DFT results

| crystal | space group | theory | remark | m$_{h}$* (harmonic average over directions) [m_0] |
|---|---|---|---|---|
| YGaF$_{6}$ | Fm$\bar{3}$m, No. 225 | r2SCAN | doubtful | 3.884 |
| SbInO3 | Pnma | r2SCAN+D4 | - | 2.008 |